Computed values

Formula & Symmetry & Functional & Theoretical band gap [eV] & measured \\
\hline
tetragonal LiYS$_{2}$ & I4$_{1}$/amd, #141 & HSEsol+SOC & 2.73 & - \\
hexagonal RhAl$_{5}$ & P-62m, #189 & HISS & 0.00 & - \\
orthorhombic stannic oxide & Pnma, #62 & HSE06 & 2.74 & SnO2 (phase not stated): band gap = 3.6 eV (macroscopic bulk) \\
tetragonal MgLi$_{2}$SnS$_{4}$ & I-42m, #121 & PBEsol & 2.18 & - \\